{"compound": "substitutional F on the O site in amorphous In-Zn-O (In:Zn = 2:1)", "system": "oxygen position formerly bound to indium at 2.11, 2.14 and 2.16 Å and zinc at 2.39 Å, Fermi level at the bottom of the conduction band, relative to half a molecule each of F2 and O2", "method": "DFT-HSE06", "remark": "a learned potential made the glass; not checked against measurements; one site in one model", "E_form, charge state +1 [eV]": -2.08}
{"compound": "Cr(CO)6/Ru(0001), clean surface", "system": "molecularly adsorbed at 0.99 per nm²", "method": "r2SCAN+rVV10", "remark": "at best metastable, as a reacted form is lower in r2SCAN+rVV10", "deformation energy of the substrate [eV]": 0.76, "adsorbate deformation energy [eV]": 3.62, "interaction term of the adsorption energy, with adsorbate and surface in their deformed geometries [eV]": -7.86, "nonlocal dispersion contribution to the adsorption energy [eV]": -1.01}
{"compound": "amorphous HfO2 film on amorphous InGaZn4O7", "system": "O vacancy with added NH (charge 0; 1.2 Å into the amorphous InGaZn4O7 from the interface; nearest its centre are H at 0.5 Å, N at 0.5 Å and Ga at 2.0 Å) in a stack", "method": "PBEsol on HSE06 geometries", "remark": "atoms' shifts narrowly missed their lab check; one small model of the interface", "Ga 2p ΔBE due to the defect (initial state, single atom, r = 2.0 Å from the defect centre) [eV]": 0.00, "Zn 2p ΔBE due to the defect (initial state, single atom, r = 2.1 Å from the defect centre) [eV]": 0.00, "Hf 4f ΔBE due to the defect (initial state, single atom, r = 2.3 Å from the defect centre) [eV]": -0.03, "O 1s ΔBE due to the defect (initial state, single atom, r = 2.6 Å from the defect centre) [eV]": 0.01, "Zn 2p ΔBE due to the defect (initial state, single atom, r = 2.7 Å from the defect centre) [eV]": 0.14, "O 1s ΔBE due to the defect (initial state, single atom, r = 2.8 Å from the defect centre) [eV]": -0.08}
{"compound": "gaseous Me2SO2", "system": "name: dimethyl sulfone", "method": "CCSD(T)//ωB97X-D3(BJ)", "VIE [eV]": 10.96, "first adiabatic ionization energy [eV]": 10.65}
{"compound": "gaseous Si(GeH3)(OMe)3", "system": "name: (germyl)trimethoxysilane", "method": "binary-encounter-Bethe (BEB) theory on Hartree-Fock orbitals with an ωB97M-V threshold", "remark": "not checked against measurements", "maximum total electron-impact ionization cross section [Å²]": 19.0, "electron kinetic energy at the ionisation cross-section peak (E_peak) [eV]": 80}
{"compound": "the aqueous cleavage of the Ge-H bond of GeH(GeH3)2-H (a cluster model of germanium) by HF2⁻", "system": "1 further explicit water, etchant at 1 mol/L, direct path with no adduct", "method": "LC-ωPBE-D3(BJ)/SMD//B3LYP-D4", "remark": "this method missed its lab check; with so few waters the separated reactants lie too high, so the etchant seems too reactive", "Gibbs free energy of the reactant complex relative to the separated reactants at 25 °C [kJ/mol]": 32.6, "Gibbs free energy of activation for Ge–F bond formation, Ge–H bond cleavage and H transfer at 25 °C relative to the separated reactants [kJ/mol]": 142.9, "G_rel of the product complex (25 °C, reference: infinitely separated reactants) [kJ/mol]": 35.8}
{"compound": "gas-phase dissociation Zn(tBu)2 → Zn(tBu) + tBu", "method": "PBE0-D3(BJ)//ωB97X-D3(BJ)", "remark": "not checked against measurements", "D_0 [eV]": 2.18}
{"compound": "O-deficient, Sr-doped monoclinic Hf0.75Zr0.25O2 (P21/c), 3.12% of cation sites holding Sr and 1.56% of O sites empty for charge neutrality", "system": "zero stress, one Hf23Zr8SrO63 special quasirandom structure (SQS)", "method": "DFT-PBEsol", "remark": "not checked against measurements", "mean high-frequency relative permittivity": 4.98}
{"compound": "free pair of neutral helium and germanium atoms", "system": "lowest state found, V(r)/(Z_1Z_2e²/4πε_0r)", "method": "scalar-relativistic r2SCAN", "remark": "not checked against measurements", "Coulomb screening function at an internuclear distance of 0.7 Å": 0.0411, "Coulomb screening function at an internuclear distance of 0.8 Å": 0.0285, "Coulomb screening function at an internuclear distance of 0.9 Å": 0.0196, "Coulomb screening function at an internuclear distance of 1 Å": 0.0135, "Coulomb screening function at an internuclear distance of 1.1 Å": 0.00941, "Coulomb screening function at an internuclear distance of 1.2 Å": 0.00659}
{"compound": "adsorbed Al cluster of size n = 4 on an isolated MoS2 monolayer with a 1/16 fraction of S vacancies in its top S plane", "system": "most favorable adsorption geometry found, cluster unreacted with the surface", "method": "rev-vdW-DF2", "remark": "the same calculation in r2SCAN+rVV10 missed its lab check; each separated part has a vacancy of its own", "binding energy per atom relative to isolated adatoms (positive = bound) [eV]": 0.19, "detachment energy of one atom to an isolated adatom [eV]": 0.16, "binding energy relative to separate adsorbed clusters of 2 and 2 atoms (positive if bound) [eV]": -0.35}
{"compound": "the aqueous equilibrium [Zn(C2H4NO2)(H2O)4]⁺ ⇌ [Zn(C2H4NO2)(OH)(H2O)3] + H⁺", "system": "ligand, in any protonation state: glycinate", "method": "ωB97M-V/SMD//B3LYP-D4 with no outer waters and a literature proton hydration energy", "remark": "this method missed its lab check; the method's mean absolute error on like measurements is 4.1 log units", "pK_a at 25 °C": 9.1, "standard Gibbs free energy of reaction at 25 °C [kJ/mol]": 51.8}
{"compound": "gas-phase ion-pair formation e⁻ + GaH2(NHMe) → GaH2⁻ + NHMe⁺ (rearranged) + e⁻", "method": "PBE0-D3(BJ)//ωB97X-D3(BJ)", "remark": "not checked against measurements", "thermochemical threshold E_th(0 K) [eV]": 8.52}
{"compound": "polar orthorhombic (Pca21) HfO2 with Y on 3.12% of the cation sites, Gd on 3.12% of the cation sites and compensating vacancies on 1.56% of the O sites", "system": "stress-free, one quasi-random Hf30YGdO63 cell, single domain, axis 1 the long one and 3 along the polarization as counted from fluorite", "method": "r2SCAN+rVV10", "clamped-ion piezoelectric stress constant e33 [C/m²]": 0.58, "e33 − e33^(0), with e33^(0) the clamped-ion term [C/m²]": -1.98, "unrelaxed-ion elastic constant C33 [GPa]": 442}
{"compound": "gas-phase reaction ZnEt2 + NH3 → ZnEt(NH2) + C2H6", "method": "transition-state theory on ωB97M(2)//PBE0-D3(BJ)", "remark": "not checked against measurements; the barrier from the reactants' complex may be much higher", "decadic logarithm of the rate per molecule (s⁻¹) at T = 200 °C with 100 Pa of the co-reactant": -9.7, "decadic logarithm of the rate per molecule (s⁻¹) at T = 300 °C with 100 Pa of the co-reactant": -7.5, "decadic logarithm of the rate per molecule (s⁻¹) at T = 400 °C with 100 Pa of the co-reactant": -6.0}
{"compound": "free pair of neutral aluminum and tin atoms", "system": "lowest-energy electronic solution found, head-on encounter, energy as E_CM", "method": "scalar-relativistic PBE0", "remark": "not checked against measurements; the basis may hold a barely bound electron too tightly", "minimum approach distance at an energy of 3000 eV [Å]": 0.3624}
{"compound": "(110)-oriented silicon terminated with one hydrogen per topmost surface atom", "system": "reaction Si-H* + BCl3 → Si-BCl2* + HCl, slab cell with a surface area of 1.25 nm²", "method": "r2SCAN+rVV10", "d_TS(H–Cl) of the bond formed in the reaction [Å]": 1.56, "d_TS(B–Si) of the bond formed in the reaction [Å]": 2.20, "Si–H separation at the saddle point for the bond that breaks [Å]": 1.99, "lower bound on the imaginary frequency along the reaction coordinate at the transition state [cm⁻¹]": 739}